SrSn3 (R-3m): theory against experiment

Lattice constant c
- calculated, PBEsol: 32.88 Å
- lab: 33.01 Å (Mg3In type)

Lattice constant a
- calculated, PBEsol: 6.861 Å
- lab: 6.94 Å (Mg3In type)